Computed values

Q: What does transition-state theory on optB88-vdW//r²SCAN+rVV10 give for the reaction [C2H5O]* + HfI4 → I* + [C2H5O]HfI3 at a full inhibitor layer of ethanol (bound by EtOH + OH* → C2H5O* + H2O; 5.9 per nm²) on a-HfO2 slab with 6.7 surface OH per nm² (in-plane cell area 1.19 nm², pressure of the gas 10 Pa) (remark: not checked against measurements; from a constrained structure, not a true saddle; in the adsorbed product the ligand only bridges to the surface; one patch of a glass that a learned potential made; other bonds change too; the products lie above the transition state; with estimated vibrations)?
A: The log10 of the net rate per site in s⁻¹, ignoring competing reactions (150 °C) is 0.4, the log10 of the net rate per site in s⁻¹, ignoring competing reactions (250 °C) is -0.1 and the log10 of the net rate per site in s⁻¹, ignoring competing reactions (350 °C) is -0.4.

Q: What does PBE0-D3(BJ)/SMD//B3LYP-D4 give for the bond-cleaving attack of water, assisted by H3PO4, on the Si–N bond of the SiON cluster model Si(OSiH3)(NH2)2-NHSiH3 in the aqueous phase (associative pathway, 3 additional explicit waters, etchant concentration 1 mol/L) (remark: this method missed its lab check; no saddle was found, so a constrained structure stands in for it)?
A: The Gibbs energy of the first transition state relative to the separated reactants (Si-O forms, 25 °C) is 22.7 kJ/mol.